| formula | system | method | remark | result |
|---|---|---|---|---|
| diffusion of the interstitial N in bulk θ-CuAl2 | - | r2SCAN+rVV10 | the same calculation in r2SCAN missed its lab check | migration barrier 1.77 eV |
| amorphous phase of In-Ga-Zn-O with 10:1:1 cation stoichiometry | Zn atom (bonded to 5 O; to 4 O without the defect; 2.48 Å from the defect) at interstitial H (charge +1; as a hydroxyl; nearest metals Zn at 2.5 Å, In at 2.8 Å, In at 2.9 Å, In at 3.0 Å and In at 3.0 Å) | LAK on r2SCAN geometries | such values missed their lab check; a learned potential made the glass; the structure isn't a minimum in HSE06; includes a lasting rearrangement of the glass; the sign means little, as η is near 1 | quadrupole coupling C_Q of ⁶⁷Zn 17.5 MHz |
| gaseous Si(OMe)2(OEt) | name: ethoxodimethoxosilicon | binary-encounter-Bethe (BEB) theory on G0W0 levels//ωB97X-D3(BJ) | not checked against measurements | electron-impact ionization rate coefficient (Maxwellian electrons, kT = 2 eV) 4.6e-16 m³/s; electron-impact ionization rate coefficient (Maxwellian electrons, kT = 3 eV) 3.6e-15 m³/s; electron-impact ionization rate coefficient (Maxwellian electrons, kT = 5 eV) 2.4e-14 m³/s; electron-impact ionization rate coefficient (Maxwellian electrons, kT = 10 eV) 1.3e-13 m³/s |
| Fe on Ga's site with added H near the interface of Si3N4 on the polar faces of GaN | 3.2 Å deep in GaN, interface 1, Ga-face (0001) GaN/Si3N4 | HSE06 hybrid DFT | one site in one model; its depth differs with its charge; not checked against measurements | binding energy (positive if bound) relative to interstitial H 4.9 Å into the GaN (Fermi level at mid-gap of GaN) 0.34 eV; binding energy (positive if bound) relative to interstitial H 4.9 Å into the GaN (Fermi level at the CBM of GaN) 1.19 eV |